## reaction 9/4 MoSi2(s) + Mo(PF3)6(g) → 11/4 MoP2(s) + 1/2 MoP(s) + 9/2 SiF4(g)
rev-vdW-DF2 results
remark: this method missed its lab check, putting depositions too far uphill
reaction free energy with each gas at 1 bar (200 °C): -16.69 eV
reaction free energy with each gas at 1 bar (300 °C): -17.16 eV
reaction free energy with each gas at 1 bar (400 °C): -17.63 eV

## reaction Co(Me-amd)2(g) → Co(s) + 2 CH3NCNCH3(g) + C2H4(g) + H2(g), Me-amd: N,N'-dimethylacetamidinate
r²SCAN+rVV10//rev-vdW-DF2 results
remark: this method missed its lab check, putting depositions too far uphill
reaction free energy with each gas at 1 bar (200 °C): 0.29 eV
reaction free energy with each gas at 1 bar (300 °C): -0.16 eV

## reaction Ru(Me-amd)2(CO)2(g) → Ru(s) + 2 C2H4(g) + 4 HCN(g) + 2 CO(g) + 3 H2(g), Me-amd: N,N'-dimethylacetamidinate
optB88-vdW//rev-vdW-DF2 results
remark: this method missed its lab check, putting depositions too far uphill
reaction free energy with each gas at 1 bar (300 °C): 0.04 eV

## overall reaction Ni(PF3)4 (g) + SiH2Cl2 (g) → NiSi (s) + 4PF3 (g) + 2HCl (g)
r²SCAN+rVV10//rev-vdW-DF2 results
remark: this method missed its lab check, putting depositions too far uphill
reaction free energy with each gas at 1 bar (200 °C): 0.02 eV
reaction free energy with each gas at 1 bar (300 °C): -0.57 eV
reaction free energy with each gas at 1 bar (400 °C): -1.16 eV

## reaction 1/2 [RhCl(CO)2]2(g) + 1/4 Si2H6(g) → Rh(s) + 1/2 SiCl2(g) + 2 CO(g) + 3/4 H2(g)
rev-vdW-DF2 results
remark: this method missed its lab check, putting depositions too far uphill
reaction free energy with each gas at 1 bar (200 °C): -0.26 eV
reaction free energy with each gas at 1 bar (300 °C): -0.60 eV